formula; case; theory; remark; result
bare Ru(0001); "reaction hexyne → C6H9* + H* (by C-H scission; hexyne = 3-hexyne), 1.01 nm² cell"; r²SCAN+rVV10; this method missed its lab check on barriers; "Ea from the adsorbed state 0.36 eV; ΔETS (vs. separated reactants) -3.21 eV"
GaP(110) (clean surface); "reaction AsH3(g) → AsH2* + H* (dissociative adsorption; AsH2 goes to the Ga atom and H to the P atom) at two bonded surface atoms (bare Ga and bare P), calculated in a cell of 1.25 square nanometers"; rev-vdW-DF2//r²SCAN+rVV10; r2SCAN+rVV10 missed its lab check on barriers; "Ea (from the adsorbed state) 1.04 eV; transition state energy ETS referenced to the non-interacting reactants 0.44 eV; ΔE‡_rev 1.35 eV"
2×1 reconstruction of Si(100) with one OH and one H coadsorbed on each dimer and OH at the same end of every dimer in a row; "reaction Si-H* + Ru(EtCp)2 → Si-Ru(EtCp)* + EtCpH (Ru(EtCp)2 = bis(ethylcyclopentadienyl)ruthenium) at a full inhibitor layer of (dimethylamino)trimethylsilane (bound by SiMe3(NMe2) + H* → SiC3H9* + C2H7N; 3.4 per nm²), cell footprint 1.18 nm²"; optB88-vdW//r²SCAN+rVV10; "not checked against measurements; crowded by its periodic images; from a constrained structure, not a true saddle"; Ea from the adsorbed state 7.80 eV
methylated amorphous SiO2 (a model of SiOCH), with 2.8 Si-CH3 and 1.4 OH per nm²; reaction O-H* + Ta(NMe2)5 → O-Ta(NMe2)4* + HNMe2 (Ta(NMe2)5 = pentakis(dimethylamido)tantalum), 1.45 nm² cell; HSE06-D3(BJ)//r²SCAN+rVV10; "r2SCAN+rVV10 missed its lab check on barriers; one patch of a glass that a learned potential made; the slab may have a lower form"; "Ea from the adsorbed state 0.07 eV; ΔETS (vs. separated reactants) -0.97 eV"
a-Si:H with 10 at.% H (H12Si108 model); reaction Si-Si + HF → Si-F + H-Si of one molecule with one Si-Si bond, at one 2.43 Å bond picked for a low product, with the attacked Si bonded to 4 Si, and the leaving Si to 4 Si at angles of 62°, 91° and 119° to the bond; r²SCAN+rVV10; "barely checked against measurements; a learned potential made the glass; other bonds change too; probably about 0.2 eV too low, to judge by coupled cluster on molecules; the highest of 2 saddles"; barrier height from the molecule's lowest-energy configuration adjacent to the bond 0.29 eV
Au(111) with 0.9 F/nm² on the terrace; etch step *AuF2 + *F → AuF3(g) (the Au is an adatom, and takes F from the terrace), simulation cell with a 1.16 nm² cross-section parallel to the surface; RPBE//r²SCAN+rVV10; not checked against measurements; "activation barrier 0.64 eV; reverse barrier from the adsorbed products 0.27 eV; effective activation energy Ea,eff (largest uphill climb from any state to a later one, desorption included) 1.93 eV"
glassy ZrSiO4; reaction Si-O + H2O → Si-OH + H-O of one molecule with one Si-O bond, single representative site, bond length 1.58 Å, bond angle 140° at the leaving O, nearest neighbors 4 O for the attacked Si and 1 Si and 1 Zr for the leaving O; rev-vdW-DF2 on r²SCAN+rVV10 geometries; "barely checked against measurements; a learned potential made the glass; other bonds change too; probably about 0.2 eV too low, to judge by coupled cluster on molecules; the search is unsure in glasses with a metal; includes the molecule's move from another atom, where it may react more easily; the attacked bond doesn't fully break"; barrier height from the molecule's lowest-energy configuration adjacent to the bond 2.00 eV
Cu(100) with 5.9 Cl/nm² on the terrace; etch step *CuCl + *Cl → CuCl2(g) (the Cu is an adatom, and takes Cl from the terrace), simulation cell with a 1.01 nm² cross-section parallel to the surface; r²SCAN+rVV10; not checked against measurements; "activation barrier 0.08 eV; reverse barrier from the adsorbed products 0.33 eV"
hydroxylated m-ZrO2(-111) slab carrying 4.5 bridging OH per nm²; "reaction C4H10O3P* + H2 → BuPO3H2 + H* at a full inhibitor layer of butylphosphonic acid (bound by BuPO3H2 + OH* → PC4H10O3* + H2O; 4.5 per nm²), cell footprint 1.33 nm²"; optB88-vdW//r²SCAN+rVV10; "r2SCAN+rVV10 missed its lab check on layers' densities and losses; an unconfirmed saddle; the reference surface relaxed to a lower form; the saddle may be that of another motion"; "Ea from the adsorbed state 2.79 eV; ΔETS (vs. separated reactants) 2.69 eV"
hydroxylated α-Al2O3(0001) surface (15.3 bridging OH nm⁻²); reaction O-H* + SiH3(NSi2H6) → O-SiH3* + disilazane (first ligand exchange), cell cross-section 1.37 nm² parallel to the surface; HSE06-D3(BJ)//r²SCAN+rVV10; r2SCAN+rVV10 missed its lab check on barriers; "activation barrier from the adsorbed state 0.81 eV; relative energy of the transition state (zero = separated reactants) 0.03 eV; reverse barrier from the adsorbed products 1.47 eV; maximum uphill energy along the full pathway through desorption, from any state to any later one 0.98 eV"
fluorinated monoclinic HfO2(-111) surface at a F coverage of 18.3 nm⁻²; ligand transfer F* + TiCl4 → Cl* + TiFCl3, which hands Cl to a top Hf atom (originally bonded to 5 F and 3 O), simulation cell with a 1.31 nm² cross-section parallel to the surface; ωB97M-V//r²SCAN+rVV10; "r2SCAN+rVV10 missed its lab check on barriers; a higher saddle may lie on the way; the saddle may be that of another motion; the starting site has a lower form; the surface is metastable, as it has a lower form"; "intrinsic activation energy (relative to the adsorbed reactant) 0.41 eV; apparent activation barrier relative to the separated reactants -0.41 eV; reverse barrier from the adsorbed products 0.08 eV"
bare TiN(100) surface; "reaction [C5H7O2]* + Ru(chd)(CO)3 → [C5H7O2]Ru(chd)(CO)2* + CO (Ru(chd)(CO)3 = tricarbonyl(1,3-cyclohexadiene)ruthenium) at a full inhibitor layer of acetylacetone (enol) (bound by Hacac → C5H7O2* + ½ H2; 3.4 per nm²), cell footprint 1.78 nm²"; optB88-vdW//r²SCAN+rVV10; "not checked against measurements; a structure isn't fully relaxed; from a constrained structure, not a true saddle; its electronic state is in doubt"; Ea from the adsorbed state 5.68 eV
uncovered Re(0001) surface; etch step ClF3(g) → ClF (on 3 Re) + F (on 1 Re) + F (on 3 Re) (ClF3 breaking its Cl-F bond), simulation cell with a 1.05 nm² cross-section parallel to the surface; r²SCAN+rVV10; "not checked against measurements; no saddle was found"; activation barrier from the start of the path 0.00 eV
Cl-terminated Si0.75Ge0.25(001)-(2×1), pseudomorphically strained to Si (−1.0%); "reaction GeH4(g) + Cl* → H* + GeH3Cl(g) (exchange with a surface group; the two bonds swap partners) at a surface Si atom, cell cross-section 2.36 nm² parallel to the surface"; rev-vdW-DF2//r²SCAN+rVV10; "not checked against measurements; one random arrangement of the alloy"; "activation barrier from the adsorbed state 1.46 eV; relative energy of the transition state (zero = separated reactants) 1.35 eV; reverse barrier from the adsorbed products 1.12 eV; maximum uphill energy along the full pathway through desorption, from any state to any later one 1.46 eV"
H-terminated GaN(0001); "reaction Mg(C5H5)2(g) + H* → MgC5H5* + C5H6(g) (exchange with a surface group; the molecule's C atom bonds to the surface group's H atom, and the rest of the molecule stays on the surface) at a surface Ga atom, H adatoms at 0.75 per surface atom, 1.05 nm² cell"; ωB97M-V//r²SCAN+rVV10; "not checked against measurements; crowded by its periodic images; other bonds change too"; "activation barrier from the adsorbed state 1.64 eV; relative energy of the transition state (zero = separated reactants) 0.48 eV; reverse barrier (from the adsorbed state) 0.72 eV"
monolayer MoSe2; etch step Cl2(g) → Cl (held as an anion, near the surface but with no covalent bond to it) + Cl (on 1 Se) (Cl2 breaking its Cl-Cl bond), 1.51 nm² cell; RPBE//r²SCAN+rVV10; not checked against measurements; "intrinsic activation energy (relative to the adsorbed reactant) 1.28 eV; apparent activation barrier relative to the separated reactants 1.27 eV; backward reaction barrier 0.24 eV"
clean GaAs(001)-c(4×4)α; "reaction In(CH3)3(g) → In(CH3)2* + CH3* (dissociative adsorption; In(CH3)2 goes to the As atom and CH3 to the Ga atom) at the two atoms of one dimer (bare Ga and bare As), the dimer is the middle one of its block, 1.28 nm² cell"; r²SCAN+rVV10; "this method missed its lab check on barriers; a lower path may exist; no saddle was found"; Ea (relative to the path's starting point) 0.00 eV
OH,H-co-terminated Ge(100)-(2×1), one OH and one H per dimer, with same-side placement of every OH in the row; etch step (*Ge)2(*GeH)Ge(OH) + HF(g) + H2O(g) → (*Ge)2(*GeH)GeF + H2O(g) + H2O(g) (HF replacing OH, with H2O as the proton's relay), at a site where one Ge atom starts bonded to O at 1.80, Ge at 2.44, Ge at 2.45, Ge at 2.51 Å, 1.28 nm² cell; HSE06-D3(BJ)//r²SCAN+rVV10; r2SCAN+rVV10 missed its lab check on barriers; "intrinsic activation energy (relative to the adsorbed reactant) 0.62 eV; apparent activation barrier relative to the separated reactants -0.70 eV; reverse barrier from the adsorbed products 0.36 eV; effective activation energy Ea,eff (largest uphill climb from any state to a later one, desorption included) 1.08 eV"
W (110), bare; "reaction C4H10N* → C4H8 + NH2* at a full inhibitor layer of butylamine (bound by BuNH2 → C4H10N* + ½ H2; 6.1 per nm²), cell footprint 1.48 nm²"; RPBE//r²SCAN+rVV10; r2SCAN+rVV10 missed its lab check on layers' densities and losses; "activation energy 2.14 eV; maximum barrier from a local minimum on the reaction path 1.91 eV; ΔE_rxn (adsorbed products) 2.08 eV; energy change of reaction, with the gaseous product released from the surface 0.03 eV; desorption energy of the gaseous by-product -2.06 eV"
otherwise clean (2×4)-reconstructed (001) surface of InP with mixed dimers; "reaction H2(g) + CH3* → H* + CH4(g) (exchange with a surface group; the molecule's H atom bonds to the surface group's C atom, and the rest of the molecule stays on the surface) at a surface In atom, neighbouring P capped by H, 2.77 nm² simulation cell"; RPBE//r²SCAN+rVV10; not checked against measurements; "activation barrier from the adsorbed state 1.90 eV; relative energy of the transition state (zero = separated reactants) 1.92 eV; reverse barrier from the adsorbed products 2.37 eV"
non-crystalline Si3N4 with 4.3 surface NH2 and 4.3 surface NH per square nanometer; reaction N-H* + Hf(MeCp)2Me2 → N-Hf(MeCp)Me2* + MeCpH (Hf(MeCp)2Me2 = dimethylbis(methylcyclopentadienyl)hafnium), cell footprint 2.33 nm²; optB88-vdW//r²SCAN+rVV10; "r2SCAN+rVV10 missed its lab check on barriers; its edge-sharing tetrahedra may be unusually reactive; one patch of a glass that a learned potential made; the slab has a lower form"; "Ea from the adsorbed state 1.77 eV; ΔETS (vs. separated reactants) 0.77 eV"
H-precovered 4H-SiC(000-1) surface with bilayer steps, bare only where the reaction needs open sites; reaction F* + H* → HF(g) (recombinative desorption) at an atom of a step's edge and a top atom bonded to it (Si-F and C-H), cell cross-section 2.62 nm² parallel to the surface; rev-vdW-DF2//r²SCAN+rVV10; "r2SCAN+rVV10 missed its lab check on barriers; the saddle may be that of another motion"; "activation barrier 3.85 eV; reverse barrier from the adsorbed products 0.00 eV; maximum uphill energy along the full pathway through desorption, from any state to any later one 4.16 eV"
bare C54-phase TiSi2(001); reaction MoO2Br2 → MoO2* + Br* + Br* (in which further bonds part too), cell footprint 1.57 nm²; RPBE//r²SCAN+rVV10; "r2SCAN+rVV10 missed its lab check on barriers; a lower path may exist; includes a rearrangement of the surface; its electronic state is in doubt; other bonds change too; the slab has a lower form"; Ea from the adsorbed state 0.12 eV
bare NiAl(110) surface; etch step Cl2(g) → 2 Cl (each on 1 Al and 2 Ni) (Cl2 breaking its Cl-Cl bond), simulation cell with a 0.92 nm² cross-section parallel to the surface; r²SCAN+rVV10; "not checked against measurements; no saddle was found"; activation barrier from the start of the path 0.00 eV